Computed values

r²SCAN run on V4Mo3 (space group R-3m), (0001) surface, 18.6 Å film finished: surface energy = 3.15 J/m2
r²SCAN run on Hf3SiN (space group Cmcm), (110) surface, 6.4 Å film finished: mean distance to the nearest neighbour = 2.241 Å, distance between the film's outermost nuclei = 5.326 Å, shortest distance between two atoms = 2.062 Å
rMS-RPBEl run on In6Al2P5As3 (space group P1), Fe substituting for Al (next to 2 As and 2 P), 1 in 4 (remark: doubtful: it includes the strain energy of another functional's geometry) finished: substitution energy = 2.08 eV
r²SCAN run on Hf2GaAl3 intermetallic (space group R-3m), Zr atom occupying a Hf lattice site (Zr(Hf)), 1 in 8 finished: substitution energy = -0.32 eV
SCAN+rVV10 run on LaPTe, (010)-cut slab, about 8 Å thick (on the ordered crystal's own axes) finished: electron affinity = 4.25 eV
r²SCAN run on francium sodium rhodium fluoride (Fr2NaRhF6) (space group Fm-3m), O atom occupying a F lattice site (O(F)), 1 in 18 finished: lattice constant a = 8.867 Å, mean distance from the doped site to its nearest neighbour = 1.841 Å, change in volume per atom = 0.092 %
PBEsol+DMFT run on TiAl6 intermetallic (space group C2/m) finished: largest lasting moment of a d shell in the paramagnet = 0.358 μB, largest instantaneous moment of a d shell = 1.687 μB, mass enhancement of the quasiparticles = 1.157
PBEsol run on Y2RuNi intermetallic (space group P4/mmm), (110) surface, 7.1 Å film finished: work function = 3.71 eV